{"compound": "a-Si-Y-Zr-O (cation ratio Si:Y:Zr = 57:27:16)", "method": "r²SCAN+rVV10", "remark": "a learned potential made the glass; this method failed its lab check; its conductivities tend to be low", "Allen-Feldman thermal conductivity (100 K) [W/(m K)]": 0.393, "Allen-Feldman thermal conductivity (150 K) [W/(m K)]": 0.526, "Allen-Feldman thermal conductivity (200 K) [W/(m K)]": 0.617, "Allen-Feldman thermal conductivity (250 K) [W/(m K)]": 0.681, "Allen-Feldman thermal conductivity (400 K) [W/(m K)]": 0.794, "Allen-Feldman thermal conductivity (500 K) [W/(m K)]": 0.835}
{"compound": "a-Al-Si-Y-B-O (cation ratio Al:Si:Y:B = 56:16:16:12)", "method": "r²SCAN+rVV10", "remark": "a learned potential made the glass", "density [g/cm³]": 3.408, "Young's modulus [GPa]": 123.236, "mean coordination of the cations": 4.693, "mean bond length [Å]": 1.871, "formation energy [eV/atom]": -3.219}
{"compound": "a-Si₃₁.₇Al₄.₃O₅₁.₈N₁₂.₁", "method": "DFT (r2SCAN)", "remark": "a learned potential made the glass", "formation energy [eV/atom]": -2.503}
{"compound": "amorphous silver-silicon-sulfur (16 at.% Ag, 26 at.% Si and 58 at.% S)", "method": "r²SCAN+rVV10", "remark": "a learned potential made the glass", "mean Born charge (Ag) [e]": 1.01, "mean Born charge (S) [e]": -1.48, "mean Born charge (Si) [e]": 2.70}